DFT results

Task: estimate the r²SCAN+rVV10 result for NaW<sub>3</sub>Si<sub>6</sub> (001) (space group P4/mmm, #123).
Answer: work function 2.70 eV

Q: What does GGA-PBEsol give for CuAu<sub>6</sub>In<sub>2</sub> (space group P-62m, #189)?
A: The volume is 17.4 Å³ per atom.

Task: estimate the r²SCAN+rVV10 result for La<sub>4</sub>Bi<sub>2</sub>O (space group I4/mmm, #139).
Answer: formation energy -1.61 eV per atom

Task: estimate the HSE06+D3 result for AgGa<sub>5</sub>Te<sub>8</sub> (space group P-42m, #111).
Answer: formation energy -0.35 eV per atom

Task: estimate the r²SCAN+rVV10 result for Mg<sub>12</sub>Cd<sub>2</sub>SnTe<sub>16</sub> (space group Imm2, #44).
Answer: formation energy -0.85 eV per atom

Q: What does r²SCAN give for the (151) surface of Zr2RhPt7 (space group Cmmm)?
A: The surface energy is 1.91 J/m².

Q: What does r²SCAN give for Ho<sub>6</sub>Ni<sub>13</sub>Ga<sub>3</sub> (0001) (space group P-3m1, #164) (another cut, no spin)?
A: The surface energy is 1.47 J/m².

Task: estimate the r²SCAN+rVV10, harmonic result for ordered IrAsTe<sub>0.375</sub>Se<sub>0.625</sub> (space group R3, #146).
Answer: lowest optical phonon at Γ (negative if imaginary) by r2SCAN 112 cm⁻¹, highest phonon at Γ without the LO shift by r2SCAN 281 cm⁻¹, lowest phonon among the waves that double the cell (negative if imaginary) by r2SCAN 73 cm⁻¹, most imaginary phonon (negative, or 0 if there is none) by r2SCAN 0 cm⁻¹, top of the phonon spectrum by r2SCAN 282 cm⁻¹ and mean phonon frequency by r2SCAN 193 cm⁻¹